| Formula | Space group | System | Functional | Remark | Surface energy [J/m2] |
|---|---|---|---|---|---|
| ZrAu₂Al₂ | P4/nmm | (100) surface, film thickness 8.1 Å | HSE06 hybrid DFT | doubtful: it includes the strain energy of another functional's geometry | 1.51 |
| Ti₃Al₇ | C2/m | (110) surface, film thickness 7.5 Å | DFT-LDA | doubtful: it includes the strain energy of another functional's geometry | 1.97 |
| Fe₅Pt₄Pd | P2/m | (110) surface, film thickness 9.2 Å | HSE12s | doubtful: it includes the strain energy of another functional's geometry | 1.70 |
| La₃GaO | C2/m | (110) surface, film thickness 12.4 Å | HISS | doubtful: it includes the strain energy of another functional's geometry | 0.86 |
| YNi2CuGa4 | R-3m | (11-20) surface, 10.1 Å film | r²SCAN+rVV10 | - | 1.49 |
| Zn3Se2Te | I-4m2 | (100) surface, 6.1 Å film | N12 | doubtful: it includes the strain energy of another functional's geometry | 0.27 |
| SrZn₂Sn₂ | P2₁/m | (010) surface, film thickness 4.5 Å | PET-OMAD-S (machine-learned potential) | - | 0.64 |
| HgZn2S3 | P3m1 | (11-20) surface, 3.9 Å film | DFT-LDA | - | 0.53 |